1. Ti3Se4 (C2/m), at 6 GPa: HSE (remark: doubtful: a missing or small moment may come from starting with too little spin, or none) largest local magnetic moment (spin contribution) 0.005 Bohr magnetons
2. FeGe2F6 (#2), -3% biaxial strain in the (001) plane: r2SCAN+rVV10 largest local magnetic moment (spin contribution) 3.709 Bohr magnetons
3. cubic Laves phase Mn2Zr: GGA-PBEsol (remark: doubtful) largest local magnetic moment (spin contribution) 0.797 Bohr magnetons
4. SrCoF6 (R-3m): LDA+U largest local magnetic moment (spin contribution) 3.498 Bohr magnetons